GFN1-xTB (tight binding) predicts that a Sb-on-Sn substitution in ordered Sn<sub>0.125</sub>Ge<sub>0.25</sub>Si<sub>0.625</sub> in P-42m, no. 111 (substitution level 1/4) has a computed HOMO-LUMO gap of 0.000 eV. DFT (r2SCAN) predicts that a Sn-on-Al substitution (next to 1 As and 3 P) in Al5 As2 P2 Sb1 in Cm, no. 8 (substitution level 1/15) has a computed HOMO-LUMO gap of 0.000 eV. hybrid DFT (HSE06) gives Fe substituting for Si in α-cristobalite SiO2 in P41212 (12.5% Fe) a computed HOMO-LUMO gap of 2.345 eV, a cell spin magnetic moment of 4 μB and a largest atomic spin magnetic moment of 3.230 μB. DFT (PBEsol) gives a neutral Hg interstitial in Hg3 Mg1 Se2 Te2 in Cmm2, no. 35 (supercell of 32 atoms) a computed HOMO-LUMO gap of 0.000 eV. GAM gives a neutral Hg vacancy (site 3 of 7) in Cd1 Hg7 S4 Se4 in Pm, no. 6 (supercell of 32 atoms) a computed HOMO-LUMO gap of 0.000 eV. mBEEF predicts that a Cl-on-Se substitution (site 1 of 3) in B1 Ba1 Se4 Y1 in P2<sub>1</sub>/m, no. 11 (substitution level 1/16) has a computed HOMO-LUMO gap of 0.861 eV. DFT (PBEsol) predicts that a neutral Sb-on-In antisite defect in ordered In<sub>0.25</sub>Ga<sub>0.75</sub>Sb in Pm, no. 6 (supercell of 32 atoms) has a computed HOMO-LUMO gap of 0.000 eV. DFT (LDA) predicts that an In-on-Te substitution (next to 3 As) in As2 Ge2 Te5 in P-3m1, no. 164 (substitution level 1/20) has a computed HOMO-LUMO gap of 0.000 eV. hybrid DFT (HSE06) predicts that Cu1 Ga1 O6 Si2 in R3, no. 146 has a computed HOMO-LUMO gap of 2.435 eV. DFT (r2SCAN) predicts that K substituting for W in hexagonal WSi2 in P6222 (1 in 9) has a computed HOMO-LUMO gap of 0.000 eV. DFT (PBEsol) gives an As-on-S substitution (next to 5 Pb and 1 Sn) in Pb3 S3 Sn2 Te2 in Cm, no. 8 (substitution level 1/9) a computed HOMO-LUMO gap of 0.000 eV and a computed largest energy gap near the Fermi level of 0.335 eV. GW (G0W0@r2SCAN) gives an Ag-on-In substitution in monoclinic indium germanate (substitution level 1/6) a computed HOMO-LUMO gap of 1.977 eV.